(0001) surface of β-Si3N4 bearing 6.0 NH2 and 6.0 NH per square nanometer, band of the symmetric N-H stretch of NH2 bonded to Si (one mode per cell) at the reacting site before the step N-H* + N-Hf(NH2)3* → (N)2Hf(NH2)2* + NH3 (earlier: HfCl4 binds at N-H and loses Cl as HCl, then NH3 replaces the grafted group's Cl with NH2, releasing HCl (three times)), 1.5 nm² supercell; r2SCAN+rVV10 (remark: such values missed their lab check in r2SCAN+rVV10); harmonic wavenumber: 3471 cm-1; anharmonic wavenumber (Morse estimate): 3311 cm-1; harmonic wavenumber with D in place of H: 2511 cm-1
α-cristobalite SiO2(101) slab bearing 4.9 single silanols (≡Si-OH) per square nanometer of surface, band of the C-C stretch of CH2 bonded to C and N (2 modes per cell) at the reacting site after the step O-H* + SiMe3(NC4H8) → O-SiMe2(NC4H8)* + CH4, 1.6 nm² supercell; rev-vdW-DF2 (remark: such values missed their lab check in r2SCAN+rVV10; the product may have lower forms); harmonic wavenumber (intensity-weighted mean): 950 cm-1
Mo(110) (clean), band of the rock of CH3 bonded to three Mo (mixed with the torsion of CH3 bonded to three Mo; the lower in wavenumber of 2 such; one mode per cell) at the reacting site after the step AlMe3 → AlMe2* + Me*, 1.1 nm² supercell; DFT (PBEsol) (remark: such values missed their lab check in r2SCAN+rVV10; the product may have lower forms); harmonic wavenumber: 469 cm-1
H/Si(001)-(2×1) (fully covered apart from the reacting sites), band of the bend of SiH bonded to three Si (2 modes per cell) at the reacting site after the step Ge2H6(g) → Ge2H5* + H* (at the two atoms of one dimer (bare Si and bare Si)), 2.4 nm² supercell; DFT (PBEsol) (remark: the product may have lower forms); harmonic wavenumber (intensity-weighted mean): 587 cm-1
hydroxylated α-Al2O3(0001) surface with 15.3 bridging OH groups per nm², band of the O-H stretch of weakly hydrogen-bonded OH bonded to two Al (the lower in wavenumber of 2 such; one mode per cell) at the reacting site after the step O-SiMe3* + Al2Me6 → O-Al2Me5* + SiMe4 (earlier: SiMe3(NMe2) binds at O-H and loses NMe2 as HNMe2), 1.4 nm² supercell; rev-vdW-DF2 (remark: such values missed their lab check in r2SCAN+rVV10; the product may have lower forms); harmonic wavenumber: 3662 cm-1
clean GaN(10-10) slab, band of the symmetric C-H stretch of CH3 bonded to Si (the lower in wavenumber of 2 such; one mode per cell) at the reacting site after the step SiMe3(NMe2) → SiMe3* + NMe2*, 1.0 nm² supercell; r2SCAN+rVV10 (remark: the product may have lower forms); harmonic wavenumber: 2962 cm-1; anharmonic wavenumber (Morse estimate): 2832 cm-1; harmonic wavenumber with D in place of H: 2134 cm-1
2H-WS2, complex of N on the S site and a S vacancy defect, 2H polytype, at the measured lattice, charge -1, C1 symmetry, local vibrational mode: the highest of 4, mainly a stretch of W-N; DFT (PBEsol); harmonic wavenumber: 607 cm-1
Ge(100)-(2×1), with one OH and one H on each dimer, and every OH on the same side of the row, band of the N-C stretch of CH2 bonded to C and N (mixed with the C-C stretch of CH3 bonded to C; rock of CH3 bonded to C; 2 modes per cell) at the reacting site after the step O-H* + Hf(NEtMe)4 → O-Hf(NEtMe)3* + HNEtMe, 1.3 nm² cell; rev-vdW-DF2 (remark: the product may have lower forms); harmonic wavenumber (intensity-weighted mean): 866 cm-1
zinc blende AlAs, complex of C on the As site and H in an interstitial position, charge 0, C3v symmetry, local vibrational mode: the 2nd highest of 9, 2-fold degenerate; r2SCAN meta-GGA; harmonic wavenumber: 688 cm-1; harmonic wavenumber (64-site cell, one k-point): 699 cm-1; harmonic wavenumber (D in place of the defect's H): 656 cm-1; harmonic wavenumber (¹³C in place of ¹²C at the defect's C): 673 cm-1
HfO2(-111) (monoclinic, hydroxylated, terminal OH 2.3/nm², bridging OH 2.3/nm²), band of the symmetric Hf-O stretch of OH bonded to two Hf (mixed with the bend of OH bonded to two Hf; Hf-O stretch of OH bonded to two Hf; 2 modes per cell) at the reacting site after the step O-H* + HfCl4 → O-HfCl3* + HCl, 1.3 nm² supercell; r2SCAN+rVV10 (remark: such values missed their lab check in r2SCAN+rVV10; the product may have lower forms; less sure, as it couples to atoms that were held); harmonic wavenumber (intensity-weighted mean): 489 cm-1; harmonic wavenumber with D in place of H: 445 cm-1
amorphous InGaZnO4 with a surface OH density of 6.9 nm⁻², band of the rock of SiH2 bonded to two O (mixed with the skeletal bend at SiH2 bonded to two O; one mode per cell) at the reacting site after the step O-SiH3* + H2O → O-SiH2(OH)* + H2 (earlier: SiH3(NiPr2) binds at O-H and loses NiPr2 as HNiPr2), 1.2 nm² supercell; r2SCAN+rVV10 (remark: such values missed their lab check in r2SCAN+rVV10; one small patch, and a learned potential made the glass; the product may have lower forms); harmonic wavenumber: 739 cm-1; harmonic wavenumber with D in place of H: 610 cm-1
m-ZrO2, complex of C on the O site and Y on the Zr site, charge +3, at a 3-fold site of O, C1 symmetry, local vibrational mode: the 2nd highest of 3, mainly a stretch of O-C; r2SCAN meta-GGA (remark: its lab check passed, but had no case like this); harmonic wavenumber: 1174 cm-1; harmonic wavenumber (¹³C in place of ¹²C at the defect's C): 1144 cm-1; harmonic wavenumber (¹⁸O in place of ¹⁶O at an O 1.32 Å from the defect's C): 1156 cm-1
Ru(0001) (clean), band of the Ru-F stretch of F bonded to Ru and W (mixed with the Ru-W stretch of W bonded to four F and three Ru; one mode per cell) at the reacting site before the step WF4* → WF3* + F* (earlier: WF6 dissociates at its bond to F, then the fragment gives F to the face), 1.0 nm² supercell; r2SCAN+rVV10 (remark: such values missed their lab check in r2SCAN+rVV10); harmonic wavenumber: 306 cm-1
hexagonal La2O3 (space group No. 164), complex of N on the O site and Si on the La site, charge -2, at a 6-fold site of O, C1 but nearly Cs symmetry, local vibrational mode: the 2nd highest of 3, mainly a stretch of O-Si; PBEsol at r2SCAN's lattice (remark: its lab check passed, but had no case like this); harmonic wavenumber: 577 cm-1